Compound & Symmetry & System & Functional & Remark & Result \\
\hline
free-standing (211) slab of antipolar orthorhombic (Pbca) HfO$_2$ with 5 cation layers & - & hkl in the 10.0 × 5.2 × 5.0 Å cell setting, 4 H$_2$O/89 Å² adsorbed on each face & LDA on r2SCAN+rVV10 geometries & not checked against measurements; sensitive to the arrangement of H & magnitude of the difference between its faces' vacuum levels 0.20 eV \\
titanium-deficient F-doped rutile TiO$_2$ (4 O-site F and 1 Ti vacancy in 16 f.u.) & - & space group P1, lowest-energy configuration sampled, fully relaxed at zero pressure, a ≤ b in the parent rutile frame & PBEsol on r2SCAN+rVV10 geometries & this method missed its lab check & optical permittivity along a 6.44; optical permittivity along b 6.50; optical permittivity along c 7.61 \\
gaseous HfCl2(NH3) & - & name: amminedichlorohafnium & ωB97X-D3(BJ) & - & shortest Hf-Cl distance (center to ligand) 2.325 Å; longest Hf-Cl distance (center to ligand) 2.376 Å; Hf-N distance 2.524 Å; Cl-Hf-Cl angle 131 degrees; smallest Cl-Hf-N angle 79 degrees; largest Cl-Hf-N angle 150 degrees \\
gas-phase dissociative electron attachment e⁻ + AlMe2(hfac) → AlMe2⁻ + hfac & - & hfac: hexafluoroacetylacetonato & PBE0-D3(BJ)//ωB97X-D3(BJ) & not checked against measurements & thermochemical threshold energy at 0 K 5.06 eV \\
glassy InGaZnO$_4$ & - & In atom (bonded to 6 O; 3.49 Å from the defect) at an O vacancy holding one H (charge +1; as H on metal; the missing O was bonded to 1 In, 1 Ga and 2 Zn; nearest metals Ga at 1.9 Å, In at 2.3 Å, Zn at 2.6 Å, Zn at 3.1 Å and In at 3.6 Å) & DFT-r2SCAN & not checked against measurements; a learned potential made the glass; includes a lasting rearrangement of the glass; without the cell's charged background, about 0.2 eV higher per unit of positive charge; with the core hole its sign may differ & initial-state In 1s binding-energy shift (relative to its element's mean in the defect-free film) -0.03 eV; initial-state In 1s binding-energy shift (relative to the same atom without the defect) 0.12 eV \\
α-cristobalite SiO$_2$(101) surface with 4.9 single silanol groups per nm² & - & band of the Si-O stretch of O bonded to Hf and Si (mixed with the Hf-O stretch of O bonded to Hf and Si; one mode per cell) at the reacting site before the step Hf-O-H* + SiCl4 → Hf-O-SiCl3* + HCl (earlier: HfCl4 binds at O-H and loses Cl as HCl, then H2O replaces the grafted group's Cl with OH, releasing HCl (three times)), 1.6 nm² surface cell & DFT-PBEsol & such values missed their lab check in r2SCAN+rVV10 & harmonic wavenumber 1036 cm-1 \\
bare NiAl(110) & - & O atom (in CO; bonded to C) of reacted COS (split into CO (on Ni) and S (on Al and Ni)), coverage 1.08 per nm² & RPBE ΔSCF on r2SCAN+rVV10 geometries & not checked against measurements; other products may be lower & core-level O 1s binding-energy shift (relative to O bonded to C in gaseous COS, after adding the adsorbate-free surface's work function) -3.32 eV \\
Sn-doped polar orthorhombic HfO$_2$ (Pca2₁) with Sn on 12.5% of cation sites & - & zero stress, single Hf$_{28}$Sn$_4$O$_{64}$ SQS, homogeneous polarization switching via Pbcm, O ions crossing the cation planes & r2SCAN+rVV10 & not checked against measurements & switching barrier 164.6 meV per formula unit; energy of the reversed state relative to the start, with the dopants left in place 0.2 meV per formula unit; spontaneous polarization (half the charge switched along c) 71.1 μC/cm² \\
H-saturated 4H-SiC(0001) & - & neutral B atom on Si's site, 0.98 nm² supercell & rev-vdW-DF2//r2SCAN+rVV10 & r2SCAN+rVV10 missed its lab check & segregation energy from the fifth atomic layer to the top atomic layer (negative if favourable) -0.15 eV; segregation energy from the fifth atomic layer to the third atomic layer (negative if favourable) 0.04 eV; segregation energy from the fifth atomic layer to the top atomic layer, with that site's H gone to the gas as ½ H2 (negative if favourable) -1.38 eV \\
interstitially incorporated Cu in amorphous Y$_2$O$_3$ & - & charge state q = +2, lowest-energy site per supercell, averaged over supercells & DFT-r2SCAN & a learned potential made the glass & Bader charge of Cu 1.07 e; net spin moment 1 μB \\
In-Zn-O in the amorphous phase (In:Zn at. ratio 1:1) & - & O atom (bonded to 4 In; 3.37 Å from the defect) at interstitial H (charge -1; as H on metal; nearest metals Zn at 1.6 Å, In at 1.9 Å, Zn at 2.4 Å, Zn at 2.7 Å and In at 2.8 Å) & DFT-r2SCAN & such values missed their lab check; a learned potential made the glass; usually not the lowest form at this charge & quadrupole coupling C_Q of ¹⁷O 2.95 MHz; field-gradient asymmetry η 0.01 \\
Rh(111) with 1.0 Br per nm² on its terrace & - & etch step *RhBr2 + *Br → RhBr3(g) (the Rh is an adatom, and takes Br from the terrace), 0.99 nm² cell & r2SCAN+rVV10 & r2SCAN+rVV10's magnetism here may be an artefact & zero-point correction to the activation barrier -0.01 eV \\
Ir & Fm$\bar{3}$m & Ti_Ir-N_i pair, supercell with 108 lattice sites & DFT-r2SCAN & not checked against measurements; only an order of magnitude, with no vibrational entropy & log10 of the equilibrium pairing constant (the pairs' concentration over the product of the lone atoms', all per host atom, in dilute solution at 100 °C) 5.3; log10 of the equilibrium pairing constant (the pairs' concentration over the product of the lone atoms', all per host atom, in dilute solution at 400 °C) 3.2 \\
gaseous SiH3SiH & - & name: silylsilylene & B2GP-PLYP-D3(BJ)//ωB97X-D3(BJ) & - & vertical ionization energy 8.70 eV; adiabatic ionization energy 8.12 eV \\
single Ag adatom on a free-standing pristine hexagonal SiO$_2$ bilayer & - & - & rev-vdW-DF2 on r2SCAN+rVV10 geometries & not checked against measurements & barrier to pass through the sheet from where it lands 0.66 eV; barrier to pass through the sheet from its deepest site 0.63 eV \\
AlH$_2$F(ads) on Al$_3$Ti(110) with Al termination & - & - & detailed balance with unit sticking on RPBE//rev-vdW-DF2 & the same calculation in rev-vdW-DF2 missed its lab check on binding energies & log10 of the desorption rate constant in s⁻¹ (200 °C) 3.0; log10 of the desorption rate constant in s⁻¹ (300 °C) 5.4; log10 of the desorption rate constant in s⁻¹ (400 °C) 7.1 \\
a free-standing (201) film of 3 cation layers cut from antipolar orthorhombic (Pbca) ZrO2 & - & indexed on a 10.1 × 5.3 × 5.1 Å cell, bare & r2SCAN+rVV10 & not checked against measurements; the film left that phase as it relaxed, and what it became depends on the search & mean bond length in cation layer 1 (counted from the surface, mean of both faces) 2.075 Å; mean bond length in cation layer 2 (counted from the surface, mean of both faces) 2.145 Å \\
reaction Al(Me-amd)(C2H5)* → Al(C2H5)* + Me-amd* on Al-terminated θ-CuAl2(001) & - & Me-amd: N,N'-dimethylacetamidinate & RPBE//rev-vdW-DF2 & the saddle has no imaginary mode on a rigid slab; DFT didn't follow the whole path & activation barrier from the adsorbed reactant 0.94 eV \\
aqueous half-reaction [MoO2F3(OH)]²⁻ + e⁻ ⇌ [MoO2F3(OH)]³⁻ & - & - & PBE0-D3(BJ)/SMD//B3LYP-D4 with no outer waters and a literature proton hydration energy & the same calculation in ωB97M-V/SMD missed its lab check; the method's mean absolute error on like measurements is 0.38 V & standard reduction potential vs SHE -1.39 V \\
amorphous Al$_2$O$_3$ with a surface OH density of 7.2 nm⁻² & - & band of the bend of OH bonded to two Al (the 3rd highest in wavenumber of 6 such; one mode per cell), 1.1 nm² surface cell & DFT-PBEsol & not checked against measurements; one small patch, and a learned potential made the glass; rough, from few k-points & infrared intensity (per cell, summed over both in-plane directions) 680 km/mol \\
reaction Al(N(CH3)2)Cl* → Al(N(CH3)2)* + Cl* on IrAl(110) & - & - & non-spin-polarized r2SCAN+rVV10//rev-vdW-DF2 & the same calculation in rev-vdW-DF2 missed its lab check; these minima needn't be the lowest & forward barrier from the local minimum just before the transition state 0.220 eV; reverse barrier from the local minimum just after the transition state 0.177 eV \\
reaction 3 Ir(acac)3(g) + 1/2 Si2Cl6(g) + 15 H2(g) → Ir3Si(s) + 9 CH3CHCH2(g) + 9 CH2CO(g) + 3 HCl(g) + 9 H2O(g) & - & acac: acetylacetonate & rev-vdW-DF2 & this method missed its lab check, putting depositions too far uphill & electronic reaction energy 9.14 eV; reaction free energy with each gas at 1 bar (200 °C) -2.34 eV; reaction free energy with each gas at 1 bar (300 °C) -4.86 eV; reaction free energy with each gas at 1 bar (400 °C) -7.30 eV \\
an O dangling bond (backed by one Si) near the interface of SiO2 on Si(001) (model 4) & - & 7.4 Å into the amorphous SiO2 from interface 1, Fermi level at the VBM of Si, against H2 molecules & DFT-r2SCAN & one site in one model; not checked against measurements & formation energy from the H-passivated site (charge -1) 2.88 eV \\
B2 RuAl & - & Si incorporated on the Al sublattice (Si$_{\mathrm{Al}}$) & DFT-r2SCAN & not checked against measurements & relaxation volume -2.4 Å³; slope of the formation energy with tensile biaxial strain in the (001) plane 35 meV/%; slope of the formation energy with tensile strain under uniaxial stress along [100] 12 meV/% \\
hydrogen-terminated (100) surface of Si$_{0.5}$Ge$_{0.5}$ (2×1 reconstruction, one H per dimer atom) & - & reaction Si-H* + MoO2Cl2 → Si-MoO2Cl* + HCl (ligand exchange on a hydrogen-ended surface), 1.22 nm² supercell & transition-state theory on HSE06-D3(BJ)//r2SCAN+rVV10 with a ωB97M-V cluster correction & not checked against measurements; one random arrangement of the alloy & log10 of the rate constant of crossing the barrier in s⁻¹ (from the adsorbed state, 300 °C) 0.7; log10 of the rate constant of crossing the barrier in s⁻¹ (from the adsorbed state, 400 °C) 2.5 \\
product adduct of Mo(NH$_2$)F$_5$ and SiF(NH$_2$)$_3$ resulting from the gas-phase reaction between MoF$_6$ and Si(NH$_2$)$_4$ & - & singlet; second reactant: a molecular model of an amino group; surface modeled: silicon nitride & ωB97M-V//ωB97X-D3(BJ) & not checked against measurements & enthalpy at 298 K relative to the separated reactants -106.0 kJ/mol \\
GaAl7N8 & Cm & interstitial W, an ordered alloy & DFT-r2SCAN & - & Bader charge of the W atom (defect charge +5) 2.12 e; Bader charge of the W atom (defect charge +4) 1.75 e; Bader charge of the W atom (defect charge +1) 0.63 e; Bader charge of the W atom (defect charge 0) 0.03 e; Bader charge of the W atom (defect charge -1) 0.18 e; Bader charge of the W atom (defect charge -2) 0.03 e \\
reaction Zr(N(CH3)2)4* → Zr(CH3NCH2)(N(CH3)2)3* + H* on Si-terminated ZrSi2(021) (axes c < a < b) & - & - & rev-vdW-DF2 & this method missed its lab check & activation barrier from the adsorbed reactant 0.91 eV; energy of the transition state relative to the gas-phase reactant -1.37 eV \\
bare rutile TiO2(110) & - & ordered monolayer of the phosphonic acid C12H27O3P (R-PO(OH)2 → RPO3H* + H*, R = dodecyl, H* on a surface anion), 2.61 molecules per nm², 1 per cell & rev-vdW-DF2 & sensitive to the slab's thickness & number of gauche bonds in the tails 0 per cell; mean number of bonds to the surface 2 per molecule; mean bond length from the molecule's O to the surface's Ti 2.04 Å \\
CH$_3$N(CH$_3$)NH adsorbate on the N/Ti-terminated TiN(100) facet & - & - & optB88-vdW//rev-vdW-DF2 & the same calculation in rev-vdW-DF2 missed its lab check & formation energy (against CH4(g), NH3(g) and H2(g)) 2.10 eV \\
the gas-phase ion-pair formation e⁻ + CoBr(CO)2 → CoBr(CO)⁻ + CO⁺ + e⁻ & - & - & ωB97M-V//ωB97X-D3(BJ) & not checked against measurements; unsure, as CCSD(T) disagrees; spin-contaminated & thermochemical threshold energy at 0 K 13.40 eV \\
dissociative electron capture by gaseous YFCl$_2$ to give YFCl + Cl⁻ & - & - & B2GP-PLYP-D3(BJ)//ωB97X-D3(BJ) & not checked against measurements & thermochemical threshold energy at 0 K 1.73 eV \\